Calculations on V2CuS4 [Imm2] (at 5 GPa) with HSEsol yield a mean density of states in a window of roughly ±0.2 eV centred on EF of 0.406 states/eV per atom.

Calculations on hexagonal molybdenum dinitride [P-6m2, No. 187] (under biaxial strain of -2% in the (0001) plane) with HSE06 yield a computed direct band gap of 1.836 eV.

With PET-OMat-S (machine-learned potential), we obtain for tetragonal CoPdNi2 [P4/mmm, No. 123] (remark: without LO-TO splitting) a highest optical phonon frequency at Γ of 253 1/cm.

With PBEsol+SOC, we obtain for hexagonal ordered MoSe1.5Te0.5 [P-6m2, No. 187] (remark: doubtful) an effective mass of electrons of 0.75 m_e.